{"formula": "vanadium aluminum carbide MAX phase", "sg": "No. 194", "case": "point defect O_C, 1 out of 8", "xc": "LDA", "N(E) within ~0.4 eV of E_F [states/eV per atom]": 0.587}